Simulation summary

RPBE//rev-vdW-DF2 run on CH3CH(CH3)OH adsorbed on Ru(0001) precovered with 1.3 PhEt per nm², 1.59 nm² cell, PhEt: ethylbenzene (remark: the same calculation in rev-vdW-DF2 missed its lab check on clean surfaces) finished: E_ads (negative if bound) = 0.18 eV
optB88-vdW//rev-vdW-DF2 run on SiH4 adsorbed on the Si-terminated (112) surface of tetragonal MoSi2 (remark: the same calculation in rev-vdW-DF2 missed its lab check) finished: E_ads (negative if bound) = -0.28 eV
RPBE//rev-vdW-DF2 run on Al bearing 3 CH3CH(CH2)CH3 ligands, adsorbed on the mixed Al–Ir-terminated (110) facet of IrAl (remark: the same calculation in rev-vdW-DF2 missed its lab check) finished: E_ads (negative if bound) = 0.44 eV, formation energy referenced to solid Al and gas-phase CH4 and H2 = 10.09 eV
r2SCAN+rVV10 run on AlMe3 adsorbed on Pt(111), with a quarter layer of O in fcc hollows (2×2), coverage 0.94 per nm², intact (remark: not checked against measurements; counts from the monomer, though the vapour can be largely dimers; at best metastable, as a reacted form is lower in r2SCAN+rVV10) finished: adsorption energy E_ads (negative = exothermic) = -0.96 eV
RPBE//rev-vdW-DF2 run on H2 adsorbed on Ir(111) precovered with 1.9 acac per nm², 1.61 nm² cell, acac: acetylacetonate (remark: the same calculation in rev-vdW-DF2 missed its lab check on clean surfaces; an adsorbed state may be short-lived) finished: E_ads (negative if bound) = 0.02 eV
rev-vdW-DF2 run on Mo(N(CH3)2)4 adsorbed on Mo/N-terminated β-Mo2N(001) (remark: this method missed its lab check) finished: E_ads (negative if bound) = -4.03 eV, formation energy w.r.t. Mo(s) + CH4(g) + NH3(g) + H2(g) = 5.17 eV
r2SCAN+rVV10//rev-vdW-DF2 run on MoOBr* on Mo(111) (remark: the same calculation in rev-vdW-DF2 missed its lab check) finished: E_ads (negative if bound) = -7.10 eV, formation energy w.r.t. Mo(s) + HBr(g) + H2O(g) + H2(g) = -3.90 eV
rev-vdW-DF2//r2SCAN+rVV10 run on GaCl3 on clean anatase TiO2(101), molecular adsorption, coverage 0.86 nm⁻² (remark: not checked against measurements; counts from the monomer, though the vapour can be largely dimers) finished: adsorption energy E_ads (negative = exothermic) = -1.84 eV
RPBE-D3//r2SCAN+rVV10 run on HCl adsorbed on GaN(0001) with OH on 3/4 of the top Ga atoms and H2O on the remaining 1/4, molecular adsorption, coverage 0.95 nm⁻² (remark: not checked against measurements; the slab has an unscreened polarization field; the surface is metastable, as it has a lower form; at best metastable, as a reacted form is lower in r2SCAN+rVV10) finished: adsorption energy E_ads (negative = exothermic) = -0.37 eV
RPBE//rev-vdW-DF2 run on CH2CO on Si-terminated MnP-type RhSi(011), axes b < a < c (remark: the same calculation in rev-vdW-DF2 missed its lab check) finished: E_ads (negative if bound) = -0.87 eV, E_form (ref. CH4(g), H2O(g), H2(g)) = 3.08 eV
vdW-DF2 run on MgCp2 adsorbed on TiN(111), with a full layer of NH in the places of the next N, molecular adsorption, coverage 1.08 nm⁻² (remark: not checked against measurements; an idealized termination) finished: adsorption energy E_ads (negative = exothermic) = -0.50 eV
ωB97M-V//r2SCAN+rVV10 run on atomic N on AlN(0001) with NH2 on 75% and NH3 on 25% of the top Al atoms, surface coverage 1.00 /nm² (remark: not checked against measurements; the slab has an unscreened polarization field; at best metastable, as a reacted form is lower in r2SCAN+rVV10) finished: adsorption energy E_ads (negative = exothermic) = -0.76 eV, adsorption energy referenced to half a gas-phase N2 molecule = 4.25 eV